r2SCAN predicts that MgRhAu2 (space group P4/mmm) has an unscreened free-electron (Drude) plasma energy of 5.40 eV, a negative of the ratio of the real to the imaginary part of the permittivity at 633 nm of 0.17, a solar absorptivity of the opaque material of 36 %, a visible transmittance T_vis at a film thickness of 10 nm of 26 %, a spectral width of the hyperbolic regime of 0.00 eV and a mean interband ε″ (800–2500 nm) of 32.

r2SCAN predicts that NbVMn4 (space group F-43m) has an unscreened free-electron (Drude) plasma energy of 1.73 eV, a lowest volume plasmon energy Ep of 9.81 eV, a solar absorptivity of the opaque material of 38 %, a visible transmittance T_vis at a film thickness of 10 nm of 15 % and a mean interband ε″ (800–2500 nm) of 59.

r2SCAN predicts that FeRh2Zn (space group P4/mmm) has an unscreened free-electron (Drude) plasma energy of 4.35 eV, a minimum unscreened plasma energy over polarizations of 3.80 eV, a negative of the ratio of the real to the imaginary part of the permittivity at 633 nm of 0.10, a solar absorptivity of the opaque material of 37 %, a visible transmittance T_vis at a film thickness of 10 nm of 16 % and a spectral width of the hyperbolic regime of 0.00 eV.

r2SCAN gives Ag2AuIn (space group I-4m2) an unscreened free-electron (Drude) plasma energy of 8.62 eV, a minimum unscreened plasma energy over polarizations of 8.39 eV, a negative of the ratio of the real to the imaginary part of the permittivity at 633 nm of 1.2, a solar absorptivity of the opaque material of 20 %, a visible transmittance T_vis at a film thickness of 10 nm of 31 % and a spectral width of the hyperbolic regime of 0.00 eV.

r2SCAN gives Mg2Rh5Ge (space group Pbam) an unscreened free-electron (Drude) plasma energy of 2.82 eV, a minimum unscreened plasma energy over polarizations of 2.75 eV, a lowest volume plasmon energy Ep of 19.48 eV, a negative of the ratio of the real to the imaginary part of the permittivity at 633 nm of 0.33, a solar absorptivity of the opaque material of 32 % and a visible transmittance T_vis at a film thickness of 10 nm of 21 %.

r2SCAN+rVV10 predicts that La2AgSb (space group P4/mmm) has an unscreened free-electron (Drude) plasma energy of 3.40 eV, a minimum unscreened plasma energy over polarizations of 3.20 eV, a lowest volume plasmon energy Ep of 12.09 eV, a solar absorptivity of the opaque material of 49 %, a visible transmittance T_vis at a film thickness of 10 nm of 35 % and a spectral width of the hyperbolic regime of 0.00 eV.

r2SCAN predicts that Cu4Ag2Au5 (space group C2/m) has an unscreened free-electron (Drude) plasma energy of 7.81 eV, a minimum unscreened plasma energy over polarizations of 7.49 eV, a negative of the ratio of the real to the imaginary part of the permittivity at 633 nm of 1.8, a solar absorptivity of the opaque material of 21 %, a visible transmittance T_vis at a film thickness of 10 nm of 46 % and a spectral width of the hyperbolic regime of 0.00 eV.

r2SCAN+rVV10 predicts that Hg2TlBr (space group Cmcm) has an unscreened free-electron (Drude) plasma energy of 2.03 eV, a minimum unscreened plasma energy over polarizations of 0.91 eV, a lowest volume plasmon energy Ep of 0.70 eV, an above-plasmon transparency window width of 0.92 eV, a solar absorptivity of the opaque material of 63 % and a visible transmittance T_vis at a film thickness of 10 nm of 27 %.

r2SCAN gives NbPt6Cu (space group P4/mmm) an unscreened free-electron (Drude) plasma energy of 4.34 eV, a minimum unscreened plasma energy over polarizations of 3.89 eV, a solar absorptivity of the opaque material of 35 %, a visible transmittance T_vis at a film thickness of 10 nm of 8 %, a spectral width of the hyperbolic regime of 0.00 eV and a mean interband ε″ (800–2500 nm) of 46.

r2SCAN gives ErMn2Si2 (space group I4/mmm) an unscreened free-electron (Drude) plasma energy of 3.37 eV, a minimum unscreened plasma energy over polarizations of 3.23 eV, a lowest volume plasmon energy Ep of 17.40 eV, a solar absorptivity of the opaque material of 48 %, a visible transmittance T_vis at a film thickness of 10 nm of 28 % and a spectral width of the hyperbolic regime of 0.00 eV.

r2SCAN predicts that SrPt2Au4 (space group I4/mmm) has an unscreened free-electron (Drude) plasma energy of 4.26 eV, a minimum unscreened plasma energy over polarizations of 3.14 eV, a negative of the ratio of the real to the imaginary part of the permittivity at 633 nm of 0.23, a solar absorptivity of the opaque material of 41 %, a visible transmittance T_vis at a film thickness of 10 nm of 30 % and a spectral width of the hyperbolic regime of 0.00 eV.

r2SCAN gives Ba2SrGa2Al3 (space group P63/mmc) an unscreened free-electron (Drude) plasma energy of 2.89 eV, a lowest volume plasmon energy Ep of 10.97 eV, a solar absorptivity of the opaque material of 48 %, a visible transmittance T_vis at a film thickness of 10 nm of 23 %, a spectral width of the hyperbolic regime of 0.00 eV and a mean interband ε″ (800–2500 nm) of 21.